β-silicon nitride, iridium substituting for silicon, charge -1, spin 1, about Cs symmetry, nucleus: N with 2 Si at 1.66 to 1.67 Å and 1 Ir at 1.94 Å, 1.94 Å from the atom with the most spin
functional: DD-PBE0 on HSE06 geometries
remark: the ground state is unsure
a_iso(¹⁴N): 8.14 MHz
axial part b of the ¹⁴N hyperfine interaction (A∥ = a_iso + 2b): -2.54 MHz
¹⁴N nuclear quadrupole coupling constant: -1.58 MHz
N↑ − N↓ in the atom's Voronoi cell: 0.211 electrons

wurtzite GaN (P63mc), Sr on Ga's site, charge +1, spin 1, about Cs symmetry, nucleus: N with 4 Ga at 1.92 to 1.96 Å, 2.84 Å from the atom with the most spin, mean of 2 alike
functional: PBEsol on HSE06 geometries
a_iso(¹⁴N): 0.92 MHz
axial part b of the ¹⁴N hyperfine interaction (A∥ = a_iso + 2b): 1.33 MHz
¹⁴N nuclear quadrupole coupling constant: 0.34 MHz
N↑ − N↓ in the atom's Voronoi cell: 0.054 electrons

wurtzite aluminum nitride, interstitial hydrogen atom paired with beryllium substituting for aluminum, charge -1, spin 1/2, about Cs symmetry, nucleus: N with 1 Be at 1.86 Å, 3 Al at 1.87 to 1.91 Å and 1 H at 2.01 Å, 2.01 Å from the atom with the most spin, mean of 2 alike
functional: hybrid DFT (HSE06)
remark: this charge is never the stable one
a_iso(¹⁴N): 19.4 MHz
axial part b of the ¹⁴N hyperfine interaction (A∥ = a_iso + 2b): 4.59 MHz
¹⁴N nuclear quadrupole coupling constant: 0.34 MHz
asymmetry parameter η: 0.35
N↑ − N↓ in the atom's Voronoi cell: 0.086 electrons
s-orbital spin population in the atom's PAW sphere: 0.007 electrons

h-BN (P63/mmc), B on N's site next to Be on B's site, at the measured lattice, charge 0, spin 1/2, about Cs symmetry, nucleus: N with 3 B at 1.45 to 1.47 Å, 2.51 Å from the atom with the most spin, mean of 2 alike
functional: PBEsol on HSE06 geometries
a_iso(¹⁴N): -0.15 MHz
axial part b of the ¹⁴N hyperfine interaction (A∥ = a_iso + 2b): 1.02 MHz
N↑ − N↓ in the atom's Voronoi cell: 0.017 electrons